First-principles data

Task: estimate the MACE-MPA-0 (machine-learned potential) result for tetragonal CuAl4 (space group I4/m).
Answer: formation enthalpy 0.0 eV/atom

Q: What does DFT-r2SCAN give for orthorhombic Cs2Y2Hg2Se5S (space group Amm2)?
A: The formation enthalpy is -1.5 eV/atom.